We ran PBEsol on Zn2Hg3Se2Te3 [Cm] and found that its energy of formation is -0.30 eV/atom.
We ran PET-MAD-S 1.6 (machine-learned potential) on Sb substituting for Ti in Hf2TiO6 [P42/mnm] (1 in 4) and found that its substitution energy is 5.95 eV.